First-principles data

[r2SCAN+rVV10 shifted to the HSE06 gap] Ba2CuO2I (P2_1/m, monoclinic): index of refraction at 15° to the a-axis for a wavelength of 589 nm = 1.92, refractive index at 589 nm at 16° to the c axis = 1.95, RI at 589 nm (along b) = 1.97
[r2SCAN+rVV10 shifted to the HSE06 gap] phosphonium bromide (P4/nmm, tetragonal): refractive index for 589 nm light polarised normal to the c axis = 1.96, c-axis refractive index at 589 nm = 2.00